- orthorhombic CsRb<sub>8</sub>AuO (space group No. 63): r2SCAN ρ 2.24 g/cm³, energy relative to the most stable decomposition products 59 meV/atom, E<sub>coh</sub> 1.49 eV atom⁻¹, density of states at the Fermi level 0.63 per eV per atom
- tetragonal VO<sub>2</sub> (space group No. 129): r2SCAN+U ρ 4.32 g/cm³, energy relative to the most stable decomposition products 125 meV/atom [experiment: VO2 (monoclinic, P21/c): density = 4.65 g/cm³ (X-ray density)]
- CuNiO2 (space group C2/m): r2SCAN+U ρ 6.67 g/cm³, energy relative to the most stable decomposition products 15 meV/atom
- cubic Mg<sub>3</sub>CdSe<sub>4</sub> (space group No. 215): r2SCAN+rVV10 ρ 3.91 g/cm³, energy relative to the most stable decomposition products 19 meV/atom, E<sub>coh</sub> 3.47 eV atom⁻¹
- trigonal KZnAlAs<sub>2</sub> (space group No. 156): r2SCAN+rVV10 ρ 3.98 g/cm³, energy relative to the most stable decomposition products -17 meV/atom, E<sub>coh</sub> 3.11 eV atom⁻¹
- beta-Mg3As2 (space group P-3m1): r2SCAN+rVV10 ρ 3.52 g/cm³, energy relative to the most stable decomposition products 20 meV/atom, E<sub>coh</sub> 3.07 eV atom⁻¹ [experiment: Mg3As2 (phase not stated): density = 3.148 g/cm³ (298 K, cubic)]
- orthorhombic WMn<sub>3</sub>B<sub>4</sub> (space group No. 36): r2SCAN ρ 8.96 g/cm³, energy relative to the most stable decomposition products 40 meV/atom, E<sub>coh</sub> 5.72 eV atom⁻¹, density of states at the Fermi level 0.33 per eV per atom
- hexagonal KAgTe (space group No. 194): r2SCAN+rVV10 ρ 4.95 g/cm³, energy relative to the most stable decomposition products -32 meV/atom, E<sub>coh</sub> 2.94 eV atom⁻¹